PBEsol gives tetragonal Pd2AgZn [No. 123] a density of states N(E) averaged over approximately E_F ± 0.2 eV of 0.246 states/eV per atom, an average electron speed at the Fermi level of 9.310 10⁵ m/s, an isotropic shear modulus μ (Hill approximation) of 50.70 GPa, a VRH Young's modulus of 137.5 GPa, an elastic constant C11 of 213.5 GPa and an elastic constant C12 of 114.7 GPa. r²SCAN gives tetragonal ordered MgSe0.5Te0.5 [No. 122] (+1.5% biaxial strain parallel to (100)) a volume of 30.0 Å3/atom. r²SCAN predicts that SrO2 [P42/mnm] has a relative total energy (C2/c phase taken as zero) of 78.26 meV atom⁻¹. SevenNet-0 (machine-learned potential) predicts that CsNaCrCl6 [P312] has an elastic constant C44 of 5.50 GPa, a polycrystalline Poisson's ratio ν (Hill average) of 0.392, a longitudinal wave speed c_L in a polycrystal of 3.024 km s⁻¹, an isotropic aggregate V_S of 1.275 km s⁻¹ and an elastic-constant Debye temperature T_D of 134.1 K. r²SCAN predicts that orthorhombic W10CuAg [No. 71] has an E_f of 0.40 eV per atom. PBEsol predicts that cubic MgZrRhIn [No. 216] has an E_f of -0.41 eV per atom. r²SCAN gives Lu2Zr2Ag [I4/mmm] a min. optical phonon freq. at Γ (imag. as negative) of 58.66 cm^-1. DSH gives orthorhombic Ba2MgO3 [No. 71] a computed band gap E_g of 4.60 eV. PBEsol gives tetragonal ErMo5 [No. 123] a density of states N(E) averaged over approximately E_F ± 0.2 eV of 1.155 states/eV per atom, a degree of spin polarisation around E_F of -34.13 % and a maximum atom-resolved spin moment of 2.644 μB. rev-vdW-DF2 gives Ta3W2Mo [P4/mmm] a min. optical phonon freq. at Γ (imag. as negative) of 66.62 cm^-1. LAK gives orthorhombic Ti3Ru4Ta [No. 47] a density of states N(E) averaged over approximately E_F ± 0.2 eV of 0.296 states/eV per atom. CHGNet 0.3.0+D3(BJ) (machine-learned potential) predicts that tetragonal NaIn3P2Te2 [No. 115] (-2% biaxial strain parallel to (001)) (remark: without LO-TO splitting) has a maximum zone-center phonon frequency (no LO-TO splitting) of 257 cm^-1.